First-principles data

formula	symmetry	case	method	result
scandium tantalate	Pnc2	Ti dopant on a Ta site (Ti_Ta)	r²SCAN with HSE06 band edges	(2+/+) CTL above the VBM 0.71 eV; (2+/+) CTL below the CBM 4.53 eV; (+/0) CTL above the VBM 0.73 eV; (+/0) CTL below the CBM 4.51 eV; (0/-) CTL above the VBM 1.08 eV; (0/-) CTL below the CBM 4.16 eV
Ge2ON2	Cmc21	(100) face, outermost layer half a plane of O, subsurface Ge, from the bulk band edges	HSE06	ionization potential (IP) 10.70 eV